{"formula": "AlNi2W", "sg": "Fm-3m", "case": "fixed TiNi2Al cell", "xc": "PBE", "density of states within about 0.2 eV of the Fermi level [states/eV per atom]": 0.661, "mean Fermi velocity [10⁵ m/s]": 3.846, "largest spin moment on one atom [μB]": 0.000}
{"formula": "FePd", "sg": "R-3m", "xc": "PBEsol", "density of states within about 0.2 eV of the Fermi level [states/eV per atom]": 0.842, "spin polarisation near the Fermi level [%]": -66.69, "largest spin moment on one atom [μB]": 2.901, "measured": "FePd (P4/mmm): ordered moment = 2.9 μB (for Fe, neutron diffraction)"}
{"formula": "CsCl-type HgMn", "case": "(111)-plane biaxial strain: -1.5%", "xc": "PBE", "magnetic moment [μB per atom]": 0.00}
{"formula": "GeO8Si3", "sg": "P321", "case": "(0001)-plane biaxial strain: +2%", "xc": "PBEsol", "lattice constant a [Å]": 5.168, "lattice constant c [Å]": 17.54, "density [g/cm³]": 2.332, "mean distance to the nearest neighbour [Å]": 1.636, "shortest distance from O to its first shell of neighbours [Å]": 1.619, "strain normal to the (0001) plane [%]": -0.483}
{"formula": "Cd3S2Se", "sg": "Cm", "case": "-2.25% biaxial strain in the (100) plane", "xc": "HSE06@PBE", "calculated smallest direct gap [eV]": 1.731}
{"formula": "RbAsF6", "sg": "R-3", "case": "-2.4% uniaxial strain along [0001], other dimensions held", "xc": "PBE", "remark": "doubtful", "hole mass (harmonic mean over directions) [m_e]": 6.121}
{"formula": "Al2AsSb", "sg": "P-4m2", "xc": "PBE+D3", "bulk modulus [GPa]": 60}
{"formula": "GaN5Sr6", "sg": "P63/mcm", "case": "+3% biaxial (0001) strain at constant perpendicular cell length", "xc": "SevenNet-l3i5+D3(BJ) (machine-learned potential)", "energy relative to the unstrained cell [meV/atom]": 16.40, "mean in-plane stress, positive in tension [GPa]": 4.035}
{"formula": "CoCu6Ni2Pt3", "sg": "Pmm2", "case": "+2.4% biaxial (100) strain at constant perpendicular cell length", "xc": "EAM (force field)", "energy relative to the unstrained cell [meV/atom]": 14.74, "mean in-plane stress, positive in tension [GPa]": 7.689}
{"formula": "kalsilite (KAlSiO4)", "sg": "P63", "case": "-2% biaxial strain in the (0001) plane", "xc": "PBEsol", "calculated smallest direct gap [eV]": 4.767}
{"formula": "AgAuBiK4Sb", "sg": "Cm", "xc": "PBEsol", "volume [Å³ per atom]": 33.6}
{"formula": "Heusler Co2MnSi", "xc": "WC", "density of states within about 0.2 eV of the Fermi level [states/eV per atom]": 0.302, "mean Fermi velocity [10⁵ m/s]": 5.137, "spin polarisation near the Fermi level [%]": 98.46, "largest spin moment on one atom [μB]": 2.841, "measured": "ordered moment = 3.57 μB (Heusler, for Mn)"}
{"formula": "BrCl3Li4", "sg": "C2/m", "case": "(001)-plane biaxial strain: +1.5%", "xc": "PBEsol", "calculated smallest direct gap [eV]": 5.420}
{"formula": "Ni2Cu3", "sg": "C2/m", "case": "-3% uniaxial strain along [100]", "xc": "r2SCAN", "volume [Å³ per atom]": 10.9}
{"formula": "Si3Sn2", "sg": "C2/m", "xc": "LDA", "remark": "doubtful: it includes the strain energy of another functional's geometry", "formation energy [eV per atom]": 0.11}
{"formula": "HgMgS2", "sg": "R3m", "xc": "PBE", "bulk modulus [GPa]": 53}